At the r²SCAN level, O vacancy with added F near the amorphous Al2O3/amorphous SiO2 interface (2.1 Å from interface 1 on the amorphous Al2O3 side) (remark: one site in one model; the glass itself may hold the carrier; includes a wider rearrangement of the stack; the same calculation in HSE06 missed its lab check) shows a Fermi level above the amorphous Al2O3 VBM at which charge states +1 and -1 have equal formation energy of 3.75 eV. At the r2SCAN on HSE06 geometries level, vanadium (V, which isn't a vacancy) on Ti's site in rutile TiO2 [P42/mnm] (charge 0, spin 1/2, about C2v symmetry, nucleus: O with 3 Ti at 1.91 to 2.02 Å, 4.62 Å from the atom with the most spin, mean of 4 alike) (remark: its structure isn't quite that of the measured centre; in a test radical the isotropic part was over 25% off the all-electron value) shows an isotropic hyperfine interaction with the oxygen-17 nucleus of -0.27 MHz and a uniaxial hyperfine constant b of the oxygen-17 nucleus (A∥ = a + 2b) of -0.21 MHz. According to RPBE, SiC [F-43m] (in shear on (001) along [100], other stresses relaxed) (remark: past the peak, where the crystal may have given way) has a true shear stress at a shear strain of 36.8% of 26.9 GPa. According to r2SCAN+rVV10 on r2SCAN geometries, an additional molybdenum atom in the amorphous As2Se3 matrix (in charge state +3, E_F = (E_VBM + E_CBM)/2, averaged over the most favourable site per cell) (remark: not checked against measurements; a learned potential made the glass; the guest binds to a flaw of the glass in some cells) has a solution energy referenced to bulk Mo of 1.35 eV and an E_sol vs. isolated Mo atom of -4.64 eV. According to r²SCAN, V_Si + 4 H near the SiO2/Si0.75Ge0.25(110) interface, Si0.75Ge0.25 strained to the Si lattice (Si0.75Ge0.25 side of interface 1, d = 2.9 Å) (remark: one site in one model; shallow levels aren't counted) has a stable charge state for E_F from E_V to E_C in Si0.75Ge0.25 of 0.00 e. At the r2SCAN ΔSCF on r2SCAN+rVV10 geometries level, a C atom (bonded to 2 H and 2 C; one of 2 alike) of intact adsorbed BuNH2 on hydroxylated monoclinic ZrO2 (-111) facet with 4.5 μ-OH groups per nm² (adsorbate coverage of 0.75 per nm²) (remark: its lab check passed, but had no case like this; a bond of the surface opens) shows a C 1s BE (vs. E_vac of the adsorbate-free surface, one-point calibration to experiment) of 289.69 eV. At the r2SCAN+rVV10 level, the band of the Si-O stretch of OH bonded to Si (mixed with the bend of OH bonded to Si; motion of the slab's own bonds; one mode per cell) at the reacting site before the step Hf-O-H* + Zr(NMe2)4 → Hf-O-Zr(NMe2)3* + HNMe2 (earlier: HfCl4 binds at O-H and loses Cl as HCl, then H2O replaces the grafted group's Cl with OH, releasing HCl (three times)) on OH-terminated α-cristobalite SiO2(101) with 4.9 single Si-OH groups per nm² (slab model with a cell area of 1.6 nm²) (remark: such values missed their lab check in r2SCAN+rVV10) shows a harmonic wavenumber of 934 1/cm. According to harmonic transition-state theory on optB88-vdW//rev-vdW-DF2, the reaction SiH3SiH2* → SiH3* + SiH2* on Ru/Si-terminated CsCl-type RuSi(110) precovered with 8.2 Si per nm² (0.97 nm² cell) (remark: the same calculation in rev-vdW-DF2 missed its lab check on clean surfaces' barriers; the surface itself rearranges; an adsorbed state may be short-lived) has a 200 °C forward rate constant, log10(k/s⁻¹) of 7.2, a 300 °C forward rate constant, log10(k/s⁻¹) of 7.8 and a 400 °C forward rate constant, log10(k/s⁻¹) of 8.3. At the HSE level, Zn on Al's site next to a vacancy of Al in alpha-Al2O3 [R-3c] (in its lowest form at each charge) (remark: the pair may not be bound; its two charges lie on unlike sites or axes; not checked against measurements) shows a trap level E_t − E_v (−2/−3) of 1.94 eV, a d(E_T − E_V)/dp, -2/-3 level of 14 meV/GPa and a pressure dependence of the (-2/-3) level depth below E_C, d(E_C − E_T)/dP of 37 meV/GPa. According to LAK on r2SCAN geometries, an O atom (bonded to 1 Ga and 3 Zn at 1.87 to 2.18 Å) (the lower in coupling of 2 such) in amorphous oxide of Ga and Zn in the atomic ratio 1:2 (non-defective cell, melt-quench realization 4) (remark: such values missed their lab check; a learned potential made the glass) has a ¹⁷O quadrupole coupling constant (C_Q) of -2.37 MHz. At the HSE06 on r2SCAN geometries level, Rh on Si's site at the 90° Shockley partial in elemental silicon [Fd-3m] (Burgers vector 1/6⟨112⟩, line along ⟨110⟩, glide plane (111), core structure: glide set, with the single-period reconstruction, one defect per 15.4 Å of line) (remark: not checked against measurements) shows a ground-state charge of the core-segregated defect with E_F at the middle of the band gap of -1 e, an equilibrium charge state q in the bulk for E_F = E_VBM + E_g/2 of 1 e, a (0/-1) transition level above the bulk valence band maximum for the defect at the dislocation core of 0.34 eV, a (+1/0) transition level above the bulk valence band maximum for the defect in bulk material of 0.59 eV and a (0/-1) transition level above the bulk valence band maximum for the defect in bulk material of 0.88 eV. According to PBEsol on rescaled r2SCAN geometries, cleavage through a sheet of Cd on Mo sites in the (100) plane of molybdenum [Im-3m] (cadmium sheet concentration 2.52/nm², equivalent to 1 in every 4 primitive planar cells, neutral supercell, split at an interlayer distance of 1.58 Å) (remark: the same calculation in r2SCAN missed its lab check; may be of another magnetic state) has a change in relaxed work of separation per Cd atom (bulk-to-surface segregation energy, negative if embrittling) of -3.10 eV and a relative change in relaxed cleavage energy compared with the pristine crystal of -17.9 %. According to optB88-vdW//rev-vdW-DF2, the elementary step SiH3N(CH3)2* → SiH2N(CH3)2* + H* on NiSi(111) (Ni/Si termination, Cl precoverage 6.9 nm⁻²) (periodic surface cell of 1.16 square nanometres) (remark: the same calculation in rev-vdW-DF2 missed its lab check on clean surfaces' barriers; the surface itself rearranges; the layer rearranges into a higher form than its reference, and a lower one may exist) has a transition-state energy relative to the adsorbed reactant of 1.23 eV and a transition-state level on the energy profile, with the gas-phase reactant as zero of 0.42 eV. At the LAK ΔSCF on r2SCAN geometries level, an O atom (neighbours Zn at 2.01 Å (which has 4 O), In at 2.07 Å (4 O), In at 2.23 Å (6 O), In at 2.30 Å (6 O); 3.77 Å from the defect) at an O vacancy holding one H (charge -1; as H on metal; the missing O was bonded to 2 In and 1 Ga; nearest metals Ga at 1.6 Å, In at 1.6 Å, In at 2.8 Å, Ga at 3.2 Å and Zn at 3.5 Å) in a-InGaZnO (In:Ga:Zn = 2:1:2) (remark: not checked against measurements; a learned potential made the glass; it may ionize in a larger cell; metals trap two of the electrons, and in HSE06 such forms are almost never as stable as charge +1; without the cell's charged background, about 0.2 eV higher per unit of positive charge) shows a ΔE_B(O 1s) with respect to the pristine-film O average of 0.33 eV. At the DD-r2SCAN level, a pair made of interstitial nitrogen and scandium incorporated on the gallium sublattice in gallium(III) nitride (spin state with total moment 2 μB for defect charge +1 and 1 μB for defect charge 0) (remark: from an extrapolated curve; such barriers missed their lab check, and real ones can be far lower) shows a classical barrier to electron trapping by the defect in charge state +1, from configuration-coordinate curves of 0.09 eV. At the transition-state theory with Eckart tunneling on PBE0-D3(BJ)//ωB97X-D3(BJ) level, the gas-phase reaction Ti(OH)I3 + H2O → Ti(OH)2I2 + HI (remark: the same calculation in ωB97M-V missed its lab check on rates; a structure keeps a stray imaginary mode) shows a base-10 logarithm of the limiting high-pressure rate constant k_∞ in cm³ molecule⁻¹ s⁻¹ at 100 °C of -17.3, a base-10 logarithm of the limiting high-pressure rate constant k_∞ in cm³ molecule⁻¹ s⁻¹ at 200 °C of -16.5, a base-10 logarithm of the limiting high-pressure rate constant k_∞ in cm³ molecule⁻¹ s⁻¹ at 300 °C of -15.9 and a base-10 logarithm of the limiting high-pressure rate constant k_∞ in cm³ molecule⁻¹ s⁻¹ at 400 °C of -15.4. At the transition-state theory on r2SCAN+rVV10 with PBEsol's prefactor level, a single In adatom at a B step (with a triangular microfacet) of Ru(0001) (remark: this method missed its lab check on barriers; the slab's magnetism may be an artefact; only a scale, as the barrier is under 3 kT) shows a terrace diffusion hop rate per path at 100 °C of 8.9e+10 s⁻¹, a terrace diffusion hop rate per path at 250 °C of 1.9e+11 s⁻¹ and a terrace diffusion hop rate per path at 400 °C of 2.9e+11 s⁻¹. According to r²SCAN, a Ga atom (bonded to 4 O; to 5 O without the defect; 2.51 Å from the defect) at an O vacancy (charge 0; the missing O was bonded to 3 In and 1 Ga; nearest metals In at 1.7 Å, In at 2.3 Å, Ga at 2.5 Å, Ga at 2.8 Å and In at 2.8 Å) in a-InGaZnO (In:Ga:Zn = 2:3:1) (remark: such values missed their lab check; a learned potential made the glass) has a nuclear quadrupole coupling constant C_Q of ⁷¹Ga of 10.3 MHz and a quadrupole asymmetry parameter η of 0.71. At the HSE06 on r2SCAN geometries level, a metal with a share of the trapped electrons at an O vacancy (charge 0) in amorphous oxide of In and Zn in the atomic ratio 1:3 (remark: such values missed their lab check; a learned potential made the glass; some sites may ionize in a larger cell; some sites aren't minima in HSE06; some sites include a lasting rearrangement of the glass) shows a mean absolute ⁶⁷Zn quadrupolar coupling constant C_Q over 16 sites where that atom is Zn of 23.9 MHz, an unsigned ⁶⁷Zn QCC (C_Q), min. over 16 Zn sites of 9.5 MHz, a maximum magnitude of the ⁶⁷Zn quadrupolar coupling constant C_Q over 16 sites where that atom is Zn of 46.2 MHz and a spread (1 s.d.) in the absolute value of the nuclear quadrupole coupling constant C_Q of ⁶⁷Zn among 16 sites where the atom is zinc of 13.4 MHz. At the DD-PBE0 on HSE06 geometries level, a pair made of hydrogen at an interstitial site and tin incorporated on the gallium sublattice in gallium(III) arsenide (charge +1, spin 1/2, about C3v symmetry, nucleus: As with 1 H at 1.56 Å, 3 Ga at 2.48 Å and 1 Sn at 2.95 Å, 2.95 Å from the atom with the most spin) (remark: this charge is never the stable one; the isotropic part lacks core polarization) shows a Fermi contact hyperfine constant of ⁷⁵As of 390 MHz and a ⁷⁵As anisotropic HFCC (A∥ − A_iso)/2 of -11.1 MHz. According to r2SCAN on HSE06 geometries, cobalt on a lattice site in diamond (carbon) (charge -2, spin 3/2, about Td symmetry, nucleus: C with 4 C at 1.54 Å, 4.62 Å from the atom with the most spin, mean of 4 alike) has a net spin within the atom's Voronoi cell of 0.002 electrons. At the r2SCAN-D4//ωB97X-D3(BJ) level, the gas-phase reaction RuCl2(CO)3 + N2H4 → Ru(NH2NH)Cl(CO)3 + HCl (remark: the same calculation in ωB97M-V missed its lab check on activation energies) shows an enthalpy change at 298 K from the separated reactants to the singlet activated complex of step 2 of 2 of -55.1 kJ mol⁻¹. According to harmonic transition-state theory on RPBE//rev-vdW-DF2, the reaction Ti(N(CH3)2)4* → Ti(CH3NCH2)(N(CH3)2)3* + H* on Si-terminated C54-TiSi2(111) precovered with 3.9 N(CH3)2 per nm² (periodic surface cell of 1.82 square nanometres) (remark: the search may have missed a lower arrangement of the layer; may be too fast, as any rise to the separated fragments isn't counted; the reactant is unbound in this method, so this means little) has a 200 °C forward rate constant, log10(k/s⁻¹) of -5.0, a 300 °C forward rate constant, log10(k/s⁻¹) of -2.0 and a 400 °C forward rate constant, log10(k/s⁻¹) of 0.2. According to ωB97M-V/SMD//B3LYP-D4, intermediate 2 for water attack cleaving the Si–O bond of Si(OH)F2–OSiH3, a cluster model of SiO2, in aqueous solution (1 further explicit water, in pure water, associative path; at this point: adduct) has a Wiberg bond order (WBO) of the silicon–oxygen bond to the leaving group of 0.56, an IAO charge on the central Si atom of 1.96 e and an IAO-derived partial atomic charge on the O being displaced of -0.94 e.